| crystal | space group | case | theory | remark | result |
|---|---|---|---|---|---|
| amorphous In-Ga-Zn-O (In:Ga:Zn = 2:1:3) | - | In atom (bonded to 5 O; to 6 O without the defect; 3.37 Å from the defect) at interstitial H (charge -1; as H on metal; nearest metals Zn at 1.7 Å, Zn at 1.7 Å, Zn at 2.6 Å, Zn at 2.7 Å and Zn at 3.0 Å) | HSE06 on r2SCAN geometries | such values missed their lab check, which had only other elements; a learned potential made the glass; usually not the lowest form at this charge; includes a lasting rearrangement of the glass | C_Q (e²qQ/h) of ¹¹⁵In 229 MHz |
| hexagonal La2O3 | P-3m1 | Si on La's site next to a vacancy of O, charge +2, spin 1/2, on the O site with 6 La at a mean 2.73 Å, about Cs symmetry, nucleus: La with 6 O at 2.35 to 2.71 Å, with the most spin | PBEsol on HSE06 geometries | the isotropic part lacks core polarization | ¹³⁹La isotropic hyperfine coupling constant 269 MHz; lanthanum-139 axial hyperfine parameter b (with A∥ = a + 2b) 30.3 MHz |
| step SiCl4* → SiCl3* + Cl* on EtCp-precovered CoSi(100) (Co/Si termination, 1.9 EtCp nm⁻²) | - | simulation cell of 1.56 nm² in the surface plane | harmonic transition-state theory on optB88-vdW//rev-vdW-DF2 | the same calculation in rev-vdW-DF2 missed its lab check on clean surfaces' barriers; DFT didn't follow the whole path; may be too fast, as any rise to the separated fragments isn't counted | log10(kf/s⁻¹) at 200 °C 8.1; log10(kf/s⁻¹) at 300 °C 8.9; log10(kf/s⁻¹) at 400 °C 9.4 |
| thermal ALD of Ni2Al3 on Al-terminated Ni2Al3(10-11) from Ni(tmeda)Cl2, then Al(CH3)3, then H2 | - | doses: 10 Pa for 2 s then 100 Pa for 10 s then 100 Pa for 10 s, with 5 s purges, tmeda: tetramethylethylenediamine | a mean-field microkinetic model on optB88-vdW//rev-vdW-DF2 (worse than guessing on published processes) | this model missed its lab check; the precursor already loosens a ligand as it lands; the model has no sink for the precursor's carbon, so any that stays limits growth; self-limited growth, with solid C favoured; the amount may depend on the film's assumed reach | net Al GPC at 400 °C 30 atoms/nm²; net Ni GPC at 400 °C 20 atoms/nm² |
| a-InGaO (In:Ga = 1:5) | - | O atom (bonded to 3 Ga; 3.19 Å from the defect) at interstitial H (charge +1; as a hydroxyl; nearest metals Ga at 2.3 Å, Ga at 2.5 Å, Ga at 2.6 Å, Ga at 2.7 Å and Ga at 2.9 Å) | HSE06 on r2SCAN geometries | such values missed their lab check; a learned potential made the glass | C_Q(¹⁷O) 5.27 MHz |
| a-InGaO (In:Ga = 1:2) | - | O atom (bonded to 1 In and 2 Ga; 3.80 Å from the defect) at an O vacancy with one H 3.6 Å away (charge -1; as H on metal; the missing O was bonded to 1 In and 2 Ga; the metals nearest to the vacant site are In at 1.5 Å, Ga at 1.7 Å, In at 2.5 Å, Ga at 3.0 Å and Ga at 3.3 Å) | HSE06 on r2SCAN geometries | such values missed their lab check; a learned potential made the glass; metals trap two of the electrons, and in HSE06 such forms are almost never as stable as charge +1 | C_Q(¹⁷O) 4.93 MHz |
| 2H-tungsten(IV) selenide | - | Re_{W} center, 2H structure, lattice parameters fixed at measured values, net charge -1 | DFT (r2SCAN) | such values missed their lab check, which had only other elements | mean initial-state Se 3d binding energy shift of 2 atoms at 5.5 Å from the defect centre, relative to the pristine crystal -0.29 eV |
| freestanding ZrO2 membrane with (011) faces and 8 cation layers, derived from the polar oIII polymorph (Pca2_1) | - | P ∥ c, 4 H2O(ads) per face and 1 H⁺ transferred (+ face → − face) per 38 Å² cell | r2SCAN+rVV10 | not checked against measurements | bulk-referenced out-of-plane strain between cation planes 4 and 5 (labeled from the face with positive bound polarization charge) 0.5 %; bulk-referenced out-of-plane strain between cation planes 5 and 6 (labeled from the face with positive bound polarization charge) -0.2 %; bulk-referenced out-of-plane strain between cation planes 6 and 7 (labeled from the face with positive bound polarization charge) 0.8 % |
| cubic Y2O3 | Ia-3 | Ca on Y's site next to N on O's site, in its lowest form at each charge | DFT (r2SCAN) | the supercell may bias an open shell's anisotropy; not checked against measurements | biaxial strain coefficient of the defect formation energy ((001) plane, tensile positive), lowest value over all orientations, charge state +1, Fermi energy at the valence-band edge -98 meV/%; upper bound over defect orientations of the formation energy change per unit tensile biaxial strain in the (001) plane, charge +1, Fermi level at VBM 72 meV/%; dE_f/dε for uniaxial stress ∥ [110] (ε > 0 in tension, q = +1, EF = E_VBM, min. over orientations) -48 meV/%; maximum strain derivative of the defect formation energy over orientations, uniaxial tension along [110], charge state +1, Fermi level at the VBM 72 meV/% |
| tantalum disilicide (TaSi2) | P6222 | vacancy-mediated migration of Ga, Si-site substitutional–vacancy pair, vacancy also on the Si site | RPBE on r2SCAN geometries | the same calculation in r2SCAN missed its lab check | diffusion activation energy at constant vacancy concentration 0.72 eV |
| reaction Co(EtCp)2* → Co(EtCp)* + (EtCp)* on Si-terminated CoSi2(111) precovered with 6.1 Co per nm² | - | simulation cell of 1.49 nm² in the surface plane | harmonic transition-state theory on optB88-vdW//rev-vdW-DF2 | the same calculation in rev-vdW-DF2 missed its lab check on clean surfaces' barriers; the path may rise further; only an estimate, as no saddle converged; may be too fast, as any rise to the separated fragments isn't counted | log10(kf/s⁻¹) at 200 °C -0.3; log10(kf/s⁻¹) at 300 °C 2.0; log10(kf/s⁻¹) at 400 °C 3.6; log10 of the reactive sticking coefficient at 300 °C -0.1 |
| polar orthorhombic (Pca21) HfO2 with N on 3.12% of the anion sites and H on 3.12% of the anion sites | - | stress-free, Hf32O60N2H2 cell, uniform polarization reversal with oxygen crossing the cation planes, through Pbcm | DFT (PBEsol) | the same calculation in r2SCAN+rVV10 missed its lab check; real films switch at far lower fields | Ec (intrinsic, max. path slope, forward) 19.5 MV/cm; intrinsic coercive field for backward switching, from the steepest slope of the energy path 19.5 MV/cm |